First-principles data

When intact adsorbed H2S on pristine α-Al₂O₃(0001) (adsorbed at an areal density of 0.73/nm²) is calculated with r2SCAN on r2SCAN+rVV10 geometries (remark: at best metastable, as a reacted form is lower), the ΔE_vac (adsorbate-covered minus adsorbate-free surface) is -0.28 eV.
When the adsorbed product of the step O-H* + O-BCl2* → (O)2BCl* + HCl (earlier: BCl3 binds at O-H and loses Cl as HCl) on OH-terminated amorphous SiO₂ (4.1 OH nm⁻²) (adsorbed at an areal density of 0.69/nm²) is calculated with r2SCAN on r2SCAN+rVV10 geometries (remark: one small patch, and a learned potential made the glass; the surface is metastable, as it has a lower form; the product may have lower forms), the ΔE_vac (adsorbate-covered minus adsorbate-free surface) is 0.02 eV.
We ran r2SCAN on r2SCAN+rVV10 geometries on the adsorbed product of the step O-H* + HfCl4 → O-HfCl3* + HCl on OH-terminated amorphous HfO₂ (6.7 OH nm⁻²) (adsorbed at an areal density of 0.84/nm²) (remark: one small patch, and a learned potential made the glass; the product may have lower forms) and found that its ΔE_vac (adsorbate-covered minus adsorbate-free surface) is 1.28 eV.